Simulation summary

Task: estimate the LDA result for HfVMoC2 (R3m) (remark: doubtful: it includes the strain energy of another functional's geometry).
Answer: formation energy -0.50 eV/atom

Task: estimate the r²SCAN result for OsSe<sub>2</sub> (P4<sub>2</sub>/mnm, No. 136).
Answer: density of states within about 0.2 eV of the Fermi level 0.313 states/eV per atom

Task: estimate the r²SCAN result for HfSiC2 (P3m1).
Answer: lattice constant a 3.365 Å, lattice constant c 5.339 Å, density 7.314 g/cm³ and mean distance to the nearest neighbour 1.946 Å

Task: estimate the GGA-PBEsol result for BGaP<sub>2</sub> (R3m, No. 160).
Answer: hole mass (harmonic mean over directions) 0.260 m_e, shear modulus (Hill average) 80.59 GPa, Young's modulus (Hill average) 194.9 GPa, elastic constant C11 212.6 GPa and elastic constant C12 51.94 GPa